Calculated properties

Ag3MnSc3S8 [#166] by r2SCAN -> shear elastic modulus 14.7 GPa, Young modulus 41.3 GPa, ν 0.40, density 4.23 g/cm³, K 68.2 GPa, Ranganathan–Ostoja-Starzewski anisotropy index 13
ScHf2Ti3 [#189] by r2SCAN -> imaginary part of the interband dielectric function at 0.5 eV 50, imaginary part of the interband dielectric function at 0.75 eV 51, imaginary part of the interband dielectric function at 1 eV 35, imaginary part of the interband dielectric function at 1.25 eV 28, imaginary part of the interband dielectric function at 1.5 eV 26, imaginary part of the interband dielectric function at 2 eV 31